Formula; Symmetry; System; Functional; Remark; Result
gas-phase reaction GaMe2(NEtMe) → GaHMe2 + MeN=CHMe; -; -; transition-state theory on PBE0-D3(BJ); not checked against measurements; "log10[k∞(200 °C)/s⁻¹] -3.8; log10[k∞(300 °C)/s⁻¹] -0.8; log10[k∞(400 °C)/s⁻¹] 1.3"
β-Si3N4(0001) with NH2 and NH coverages of 6.0 and 6.0 nm⁻²; -; "band of the rock of NH2 bonded to Si (the highest in wavenumber of 3 such; one mode per cell) at the reacting site after the step N-H* + Hf(NEtMe)4 → N-Hf(NEtMe)3* + HNEtMe, 1.5 nm² cell"; r²SCAN+rVV10; "such values missed their lab check in r2SCAN+rVV10; the product may have lower forms"; harmonic frequency ω 925 1/cm
cubic Y2O3; Ia-3; Cl on O's site, charge +1, atom: Y with 5 O at 2.16 to 2.29 Å and 1 Cl at 2.76 Å, 2.8 Å from the defect; DFT (r2SCAN); -; "net Bader charge on Y in the ground state 2.19 e; Y Bader charge variation ΔQ with respect to the perfect lattice -0.01 e"
the gas-phase reaction AuCl(vtms) → AuCl + SiMe3(vinyl); -; vtms: vinyltrimethylsilane; r²SCAN-D4//PBE0-D3(BJ); this method missed its lab check; bond dissociation enthalpy at 298 K 232.5 kJ mol⁻¹
F at the Cu/β-Si3N4 coincidence phase boundary, (111) plane of Cu against (0001) plane of β-Si3N4; -; one solute atom per 0.50 nm², matched at 9:1 surface cells, rotated by 0°, Si3N4 strained by -0.3% and -0.3%; DFT (r2SCAN); "this method missed its lab check; an idealized interface, with no sites tried inside the Si3N4; the conductor would break within itself first; the fracture surfaces are metastable; includes a transfer of charge that parted faces wouldn't have"; "Rice-Wang strengthening energy per solute atom (positive = strengthening, negative = embrittling), solute remaining on the Si3N4 surface -1.04 eV; shift in the work of separation per unit interface area due to segregation, for cleavage leaving the solute on Si3N4 -0.33 J m⁻²"
oxygen vacancy near the Al2O3/GaN(0001) interface; -; 3.6 Å into the amorphous Al2O3 from interface 1, the Ga face, (0001), of GaN against Al2O3, at a site bonded to 3 Al; DFT (r2SCAN); "one site in one model; shallow levels aren't counted; a lower structure may be missing"; "energetically favoured charge state with E_F at the top of the GaN valence band 2 e; thermodynamically stable charge state at E_F = E_CBM in GaN 0.00 e"
gaseous IrF3(OH)⁺; -; singlet, cation of: trifluoro(hydroxo)iridium; ωB97M-V//ωB97X-D3(BJ); a ground state's spin is unsure; "electronic energy of the triplet state with respect to the singlet state 0.19 eV; electronic energy difference E(quintet) − E(singlet) 0.42 eV"
ZrHCl2 + Cl channel of gas-phase ZrHCl3 dissociation; -; -; B2GP-PLYP-D3(BJ)//ωB97X-D3(BJ); not checked against measurements; BDE at 0 K 5.13 eV
amorphous Al2O3 with 7.2 F per nm²; -; "surface Al atom (bonded to 4 O and F, and to O of the adsorbate; 1.7 Å below the adsorbate-free surface's top heavy atom) beside intact adsorbed HCOOH, coverage 0.90 per nm²"; PBEsol ΔSCF on r²SCAN+rVV10 geometries; "its lab check passed, but had no case like this; one small patch, and a learned potential made the glass; the surface is metastable, as it has a lower form"; Al 2p3/2 binding energy shift relative to the substrate peak 0.70 eV
amorphous SiO2 with 4.1 OH per nm²; -; "tetrakis(ethylmethylamido)hafnium adsorbed on a full inhibitor layer of (dimethylamino)trimethylsilane (bound by SiMe3(NMe2) + H* → SiC3H9* + C2H7N; 2.8 per nm²), less one molecule per cell,, 1.45 nm² cell"; ωB97M-V//r²SCAN+rVV10; "not checked against measurements; one patch of a glass that a learned potential made; the slab has a lower form"; molecular adsorption energy (negative if bound) -0.94 eV
Mg and Ti co-doped wurtzite AlN (16.7% and 16.7% of cation sites, respectively); -; (0001) film at +3% biaxial strain, one quasi-random Al32Mg8Ti8N48 cell, single domain; DFT (r2SCAN); not checked against measurements; "piezoelectric modulus e31 -0.43 C/m²; piezoelectric modulus e15 -0.03 C/m²; e31,f -2.57 C/m²"
atomically smooth, adsorbate-free Al-terminated RuAl(111) with the CsCl structure; -; primitive surface cell; DFT (r2SCAN); not checked against measurements; fraction of electrons reflected into a different band 0.36